LaPS4 in P2_1/m, monoclinic was studied in r2SCAN+rVV10, where its energy above hull equals 48 meV/atom, its cohesive energy equals 4.63 eV/atom and its density equals 3.29 g/cm³. V5Se4 in C2/m, monoclinic was studied in r2SCAN, where its elastic constant (C11) equals 123 GPa, its elastic constant (C12) equals 38.0 GPa, its elastic constant (C13) equals 7.0 GPa, its elastic constant (C22) equals 142 GPa, its elastic constant (C23) equals 27.7 GPa and its elastic constant (C33) equals 147 GPa. NaNbF5 in C2/c, monoclinic was studied in r2SCAN, where its effective density of valence states at 300 K equals 2.4e+21 per cm³ and its distance to the next valence band of its spin equals 0.00 eV. Within r2SCAN, AgZn14Ga in Amm2, orthorhombic is found to have a mean Bader charge (Ag) of -0.34 e, a mean Bader charge (Zn) of 0.02 e and a mean Bader charge (Ga) of 0.04 e.